With HLE16, we obtain for USr2P2O10 (C2/m) a calculated smallest valence-to-conduction band gap at the same k-point of 1.371 eV.
Calculations on Sc3Zn (Pm-3m) with PBEsol (remark: without LO-TO splitting) yield a highest optical phonon frequency at Γ of 271 cm-1.
Calculations on CuInS (R-3m) with HSE06 (remark: doubtful: it includes the strain energy of another functional's geometry) yield a heat of formation of -0.10 eV per atom.
Calculations on Mg2Hg3Te5 (I-4m2) with r2SCAN yield a mean atomic volume of 34.8 Å^3/atom.
Calculations on Cu7Co3 (Cm) with PBEsol yield a mean atomic volume of 11.1 Å^3/atom.
Calculations on U3Si (Pm-3m) with HSE06 (remark: doubtful: the k-mesh, or the interpolation on it, may be too coarse) yield a DOS within ~0.2 eV of E_F of 0.807 states/eV per atom.
Calculations on Ag4TeO5 (I4/m) with PET-OMAD-S (machine-learned potential) yield a compression modulus of 93 GPa.
With r2SCAN, we obtain for Ga3Al5As8 (Cm) (Cm order with 58% unlike pairs) a ΔE relative to the Cm ordered structure (50% unlike pairs) of 0.472 meV atom⁻¹.